Calculated properties

Task: estimate the DFT-LDA result for Mg4SnTe4Se [#8] (remark: doubtful: it includes the strain energy of another functional's geometry).
Answer: energy of formation -0.70 eV per atom

Q: What does GGA-PBEsol give for CaSnS2 [#227]?
A: The energy of formation is -1.28 eV per atom.

Task: estimate the HSE result for SnSi7C2 [Cm] (remark: doubtful: it includes the strain energy of another functional's geometry).
Answer: energy of formation 0.27 eV per atom

Task: estimate the DFT-LDA result for Ca2ScAuS6 [#225] (remark: doubtful: it includes the strain energy of another functional's geometry).
Answer: energy of formation -0.93 eV per atom

Q: What does rev-vdW-DF2 give for tin monocarbide (SnC) [#44]?
A: The energy of formation is 1.41 eV per atom.

Task: estimate the OFR2 result for Ta4TiV3Fe4 [#10].
Answer: energy of formation -0.18 eV per atom

Q: What does MACE-MPA-0 (machine-learned potential) give for MgSn4Te5 [I4/m]?
A: The energy of formation is -0.40 eV per atom.

Task: estimate the r²SCAN result for Sr2Ni4Si3 [#119].
Answer: energy of formation -0.34 eV per atom

Task: estimate the r²SCAN result for NaLiCa2Br6 [#146].
Answer: energy of formation -2.20 eV per atom

Q: What does rev-vdW-DF2 give for Sn5S7 [#164]?
A: The energy of formation is -0.50 eV per atom.

Task: estimate the OFR2 result for Ag2HgGeSe2Te2 [#1] (remark: doubtful: it includes the strain energy of another functional's geometry).
Answer: energy of formation -0.10 eV per atom

Task: estimate the PET-OMat-S (machine-learned potential) result for Mo4TaN4 [I4/m].
Answer: energy of formation -0.47 eV per atom

Q: What does revTPSS give for Au3I2ClBr6 [C2/m] (remark: doubtful: it includes the strain energy of another functional's geometry)?
A: The energy of formation is 0.03 eV per atom.

Task: estimate the SevenNet-l3i5 (machine-learned potential) result for Y2Ag4In3 [P-3m1].
Answer: energy of formation -0.32 eV per atom

Task: estimate the GGA-PBEsol result for Mg2Al [#15].
Answer: energy of formation 0.03 eV per atom

Task: estimate the GGA-PBEsol result for Nb2CoAl3 [R-3m].
Answer: energy of formation -0.44 eV per atom

Q: What does SCAN+rVV10 give for Sn3Cd4S3Se4 [#160] (remark: doubtful: it includes the strain energy of another functional's geometry)?
A: The energy of formation is -0.52 eV per atom.

Q: What does HSE give for Hf2TaB6 [P6/mmm]?
A: The energy of formation is -0.99 eV per atom.

Q: What does HSE give for Ba2AgLiTe2F2 [#115]?
A: The energy of formation is -2.34 eV per atom.

Q: What does HSE06+D3(BJ) give for Ti2Ta2SSe7 [#156] (remark: doubtful: it includes the strain energy of another functional's geometry)?
A: The energy of formation is -1.11 eV per atom.

Q: What does SevenNet-l3i5 (machine-learned potential) give for Ba4Nb2O9 [#176]?
A: The energy of formation is -2.82 eV per atom.

Task: estimate the GGA-PBEsol result for Y2Fe3Al [#166].
Answer: energy of formation -0.20 eV per atom

Q: What does GGA-PBEsol give for Ti5Rh [#12]?
A: The energy of formation is -0.29 eV per atom.

Task: estimate the PET-OMAD-S (machine-learned potential) result for ScPt5Ga2 [#139].
Answer: energy of formation -0.83 eV per atom